DFT results

In$_2$GaAlSb$_4$ (space group P$\bar{4}$m2, No. 115) by HSEsol -> calculated widest gap near the Fermi level 0.826 eV, calculated gap between filled and empty levels 0.826 eV
Ti2MnPd9 (space group P4/mmm), neutral Mn vacancy, 48-atom cell by DFT-PBEsol -> mean outward shift of the defect site's first shell of neighbours -0.004 Å, largest shift of a host atom 0.040 Å
HfS3 (space group P21/m), Cr substituting for S (site 2 of 3), 1 in 24 by r2SCAN0 -> net spin moment of the cell 4 μB, largest spin moment on one atom 3.712 μB
YScAs(100) surface (space group P4/nmm, No. 129), 10.2 Å thick film by hybrid DFT (HSE06) (remark: doubtful: it includes the strain energy of another functional's geometry) -> surface energy 1.23 J/m²
Hf$_3$TiMo$_4$N$_4$ (space group I4mm, No. 107) by DFT-PBEsol -> bulk modulus 270 GPa
AgCu$_3$Zn$_4$ (space group P4/mmm, No. 123), Ga substituting for Cu (GaCu) (site 3 of 3), 1/12 substitution by DFT-PBEsol -> density of states within about 0.4 eV of the Fermi level 0.253 states/eV per atom
Ti$_2$V$_8$GeSi$_5$ (space group P1, No. 1), neutral Ti antisite on the vanadium site ($\mathrm{Ti_{V}}$) (site 4 of 4), periodic cell with 32 atoms by DFT (LDA) -> density of states within about 0.4 eV of the Fermi level 0.824 states/eV per atom
Ti$_3$SiO$_8$ (space group Immm, No. 71) by GW (G₀W₀@HSE06) -> calculated band gap 3.45 eV
Zr2TaNb2Fe (space group C2/m) by BEEF-vdW -> density of states within about 0.4 eV of the Fermi level 0.953 states/eV per atom, energy of mixing from Zr2Nb3Fe and Zr2Ta3Fe in the R-3m structure 0.491 meV/atom
Co$_5$NiGa$_6$(010) surface (space group Cmmm, No. 65), 6.0 Å thick film by HISS (remark: doubtful) -> work function 4.62 eV
Na$_3$HS$_2$O$_8$ (space group P2$_1$/c, No. 14), P substituting for O (PO) (site 2 of 8), 1/32 substitution by TASK -> net spin moment of the cell 1.001 μB, largest spin moment on one atom 0.440 μB
BaSiTe3 (space group P-1) by HSE12 -> calculated band gap 2.02 eV
Ta2VO6 (space group P42/mnm), Ga substituting for V, 1 in 4 by r2SCAN+D3(BJ)-ATM (remark: not the ground state; doubtful: it includes the strain energy of another functional's geometry) -> substitution energy 2.50 eV
LaTiO$_3$ (space group C2/m, No. 12) by PBEsol+DMFT -> largest lasting moment of a d shell in the paramagnet 0.143 μB, largest instantaneous moment of a d shell 1.286 μB, mass enhancement of the quasiparticles 1.284
CaMg3O8 (space group R-3) by r2SCAN+rVV10 (remark: doubtful: it includes the strain energy of another functional's geometry) -> energy of formation -2.03 eV per atom
Au$_2$Zn$_2$In (space group P4/mbm, No. 127) by PET-OMat-S (machine-learned potential) -> shear modulus (Hill average) 16.68 GPa, Young's modulus (Hill average) 46.83 GPa, elastic constant C11 90.44 GPa, elastic constant C12 76.48 GPa, elastic constant C13 68.81 GPa, elastic constant C33 124.7 GPa